Computed values

neutral loss of CO on electron ionization of gaseous CoBr(CO)2 (products: CoBr(CO)⁺ + CO + 2 e⁻) by PBE0-D3(BJ)//ωB97X-D3(BJ) (remark: not checked against measurements) -> 0 K thermochemical threshold energy 9.76 eV